DFT results

| Compound | Method | Remark | Result |
|---|---|---|---|
| MgPd deposited on AlN(000-1) | r2SCAN with HSE06 band edges | this method failed its lab check | electron barrier height 2.73 eV; hole barrier height 2.88 eV |
| interface of Si0.25Ge0.75 with Ge, pseudomorphic on Si0.625Ge0.375(110) | HSE06 with spin–orbit coupling | - | conduction band offset of the second layer with respect to the first layer 0.023 eV; valence band offset of the first layer with respect to the second layer -0.266 eV; calculated Eg(first layer) 0.736 eV; calculated Eg(second layer) 0.493 eV |
| NiSi2(111) (Fm-3m) on a Bi2Te3(0001) (R-3m) substrate | r2SCAN+rVV10 | this method failed a lab check: work of separation | ideal work of separation 0.43 J/m^2 |
| W deposited on InGaAs2(110) | r2SCAN | - | specific interfacial energy 1.83 J/m^2 |
| TaC(100) (Fm-3m) on a BaNiF6(10-10) (R-3m) substrate | r2SCAN+rVV10 | this method failed a lab check: work of separation | ideal work of separation 2.54 J/m^2 |
| Li deposited on InAs(110) | r2SCAN with HSE06 band edges | this method failed a lab check: a barrier's change between two contacts on one III–V crystal; this method failed a lab check: a barrier's change between two nitrides or other such compounds on Si or Ge | electron barrier height -1.05 eV; hole barrier height 1.30 eV |
| Pd2B(110) (Pnnm) on a HgCdO2(100) (C2/m) substrate | r2SCAN+rVV10 | - | shortest distance across the interface 1.31 Å; interfacial dipole -0.26 eV |
| F-43m GaSb(110) on R-3c AlF3(11-20) | r2SCAN+rVV10 | - | ideal work of separation 0.43 J/m^2; shortest distance across the interface 2.01 Å; interfacial dipole -1.65 eV |